Computed values

crystal; symmetry; system; functional; average outward breathing displacement of the defect's nearest neighbours [angstrom]; largest host-atom relaxation distance [angstrom]
InRhIrZr; No. 119; neutral rhodium-on-zirconium antisite, 32-atom supercell; r2SCAN; -0.052; 0.115
ordered InP0.625As0.375; No. 156; neutral indium-on-phosphorus antisite (site 1 of 5), 48-atom supercell; r2SCAN; 0.192; 0.198
ordered Sc0.125In0.75Al0.125N; No. 12; neutral vacant indium site (site 1 of 3), 32-atom supercell; r2SCAN; 0.105; 0.519
CrRuFeGe; R3m; neutral Ru vacancy, 32-atom cell; PBEsol; -0.166; 0.226
SnPt3SeS7; No. 8; neutral vacant sulfur site (site 4 of 7), 24-atom supercell; r2SCAN+D3(BJ); 0.036; 0.071
Pd2Pt9Sb; No. 123; neutral vacant palladium site, 24-atom supercell; r2SCAN; -0.051; 0.082
CuAu3Mg; No. 15; neutral copper-on-magnesium antisite, 30-atom supercell; r2SCAN; -0.033; 0.073
Ti3Cr2C2N3; R-3m; neutral Cr vacancy, 40-atom cell; r2SCAN; 0.064; 0.099
HgCd5S3Se3; No. 156; neutral vacant selenium site (next to 1 Cd and 3 Hg), 48-atom supercell; HSE06; -0.293; 0.591
ordered HfTa0.5Nb0.5C2; No. 166; neutral vacant tantalum site, 32-atom supercell; r2SCAN; 0.083; 0.085
BaSi6; No. 63; neutral vacant silicon site (site 2 of 3), 28-atom supercell; r2SCAN; -0.048; 0.226
ordered Mg0.4Zn0.6S0.8Se0.2; No. 8; neutral vacant sulfur site (site 4 of 4), 30-atom supercell; HSE06; -0.252; 0.512